Task: estimate the r2SCAN with HSE06 band edges result for palladium in an interstitial position in B20 RuSi (remark: an unsure finite-size correction; a lower state may be missing; spin-orbit coupling matters here, and is left out; less sure for a partly filled d or f shell; this method missed its lab check).
Answer: (-/0) CTL above the VBM 0.48 eV and (-/0) CTL below the CBM 0.26 eV

Task: estimate the HSE06//r2SCAN+rVV10 result for a single C adatom on monolayer h-BN (remark: the same calculation in r2SCAN+rVV10 missed its lab check on barriers; the adatom is metastable, as it's lower once it enters or rearranges the surface; assumes that the spin changes freely along the path).
Answer: hopping barrier along the easiest diffusion direction 0.619 eV

Q: What does harmonic transition-state theory on r2SCAN+rVV10//rev-vdW-DF2 give for the reaction Ru(EtCp)2* → Ru(cyclo[C(CH2CH3)CCHCHCH])(EtCp)* + H* on Ru(10-15) precovered with 5.9 NH per nm² (1.69 nm² cell) (remark: the same calculation in rev-vdW-DF2 missed its lab check on clean surfaces' barriers; the layer rearranges into a higher form than its reference, and a lower one may exist; an adsorbate's ring lies on the surface, and has nearly left its metal; an adsorbed state may be short-lived; the search may have missed a lower arrangement of the layer; the barrier may be too low, as DFT didn't follow the whole path; may be too fast, as any rise to the separated fragments isn't counted)?
A: The log10 of the forward rate constant in s⁻¹ at 200 °C is 10.7, the log10 of the forward rate constant in s⁻¹ at 300 °C is 11.1 and the log10 of the forward rate constant in s⁻¹ at 400 °C is 11.4.

Task: estimate the TASK result for H interstitial near the amorphous Al₂O₃/amorphous SiO₂ interface (3.0 Å into the amorphous Al2O3 from interface 1, bonded to 1 O at charge +1, bonded to 2 Al at charge -1) (remark: one site in one model; a metastable level in HSE06; includes a wider rearrangement of the stack; the H stays a proton, with its electrons on the stack's own atoms; its depth differs with its charge; the same calculation in HSE06 missed its lab check).
Answer: trap energy ET − EV for the +1/0 transition, with respect to the a-Al₂O₃ valence band 4.20 eV